First-principles data

Formula	Case	Method	Remark	C_Q (e²qQ/h) of ¹¹⁵In [MHz]	Quadrupolar asymmetry
non-crystalline InGaZnO4 formed by cooling at 270 kelvin per picosecond	In atom (bonded to 6 O; 2.77 Å from the defect) at interstitial H (charge +1; as a hydroxyl; nearest metals Ga at 2.3 Å, Ga at 2.7 Å, Zn at 2.7 Å, In at 2.8 Å and Zn at 3.0 Å)	DFT-r2SCAN	such values missed their lab check, which had only other elements; a learned potential made the glass	-201	0.34